First-principles data

* Li7TaO6 (R3), S_O (6-fold site), 1 of 24 replaced: r²SCAN+D3(BJ) computed maximum gap around the Fermi energy 4.189 eV, computed energy separation between the highest filled and lowest empty states 4.189 eV
* ordered Ga0.25Al0.75Sb (Cc): r2SCAN meta-GGA computed maximum gap around the Fermi energy 1.325 eV, computed energy separation between the highest filled and lowest empty states 1.325 eV
* BaMg2P2 (I4/mmm), Te substituting for P, 1 in 18: WC computed maximum gap around the Fermi energy 0.726 eV, computed energy separation between the highest filled and lowest empty states 0.000 eV
* LiNbO2 (P63/mmc), Br substituting for O, 1 in 16: rMGGAC computed maximum gap around the Fermi energy 0.660 eV, computed energy separation between the highest filled and lowest empty states 0.000 eV
* Mg2HgS3 (Fdd2): B1WC computed maximum gap around the Fermi energy 2.728 eV, computed energy separation between the highest filled and lowest empty states 2.728 eV
* Ba2LaRuO6 (P-1), Sr_Ba, 1 of 6 replaced: HSE06 hybrid DFT (remark: not the ground state) computed maximum gap around the Fermi energy 2.248 eV, computed energy separation between the highest filled and lowest empty states 2.248 eV, cell spin magnetic moment 9 Bohr magnetons, largest local spin magnetic moment μ_spin 1.908 Bohr magnetons
* ordered Mg0.5Zn0.5Se (P1), Al_Zn (site 2 of 3), 1 of 6 replaced: LAK computed maximum gap around the Fermi energy 2.622 eV, computed energy separation between the highest filled and lowest empty states 0.000 eV
* TiSn4S10 (P-3m1), In_Sn (site 2 of 2), 1 of 16 replaced: r²SCAN+rVV10 (remark: doubtful: the cells may differ in a second way, such as a distortion that only some of them made, so their differences needn't come from the stated change) computed maximum gap around the Fermi energy 0.629 eV, computed energy separation between the highest filled and lowest empty states 0.000 eV